Calculated properties

* Li<sub>2</sub>In<sub>2</sub>SiS<sub>6</sub> (space group Cc, monoclinic): r2SCAN+rVV10 K<sub>0</sub> 33 GPa